DFT results

Calculations on dissolved Cu in Al [Fm-3m] with optB86b-vdW on r2SCAN geometries (remark: the same calculation in r2SCAN missed its lab check on differences between solutes) yield a Q_vac (equilibrium, from the most stable site) of 1.08 eV. Calculations on Hf dissolved in Ti (titanium) [P6_3/mmc, #194] with RPBE on r2SCAN geometries (remark: the same calculation in r2SCAN missed its lab check on differences between solutes; this route is in doubt) yield a Q_vac (equilibrium, from the most stable site) of 2.54 eV.